Computed values

[DFT-r2SCAN] amorphous InGaZnO_x (In/Ga/Zn molar ratio 2/1/1), In atom (bonded to 6 O at 2.08 to 2.36 Å), defect-free, quenched sample 1 (remark: such values missed their lab check, which had only other elements; a learned potential made the glass): quadrupole coupling constant C_Q of ¹¹⁵In = 269 MHz, quadrupolar asymmetry parameter ηQ = 0.37
[DFT-r2SCAN] amorphous In-Ga-Zn oxide (In:Ga:Zn = 1:1:2), O atom (bonded to 2 Ga and 1 Zn at 1.82 to 1.91 Å), defect-free, quenched sample 1 (remark: such values missed their lab check; a learned potential made the glass): ¹⁷O NMR quadrupolar coupling parameter C_Q = 5.98 MHz, quadrupolar asymmetry parameter ηQ = 0.39